First-principles data

According to r2SCAN, tetragonal MnFeAl (P4/nmm) has a density of states at the Fermi level of 0.51 per eV per atom.